Calculated properties

Within PBEsol on rescaled r²SCAN geometries, a free-standing (001) nanofilm (thickness 0.57 nm) of tantalum monophosphide (TaP) [I4_1md, no. 109] (4 atomic layers thick, inequivalent surfaces, Ta-terminated top covered by an ordered oxygen overlayer at 9 atoms nm⁻², T = 300 K, current ∥ the less conductive in-plane ⟨100⟩ axis) (remark: not checked against measurements; for the clean film: functionals differ widely on its moments) is found to have a ratio to the clean film's ballistic conductance (along the same crystal direction) of 0.556.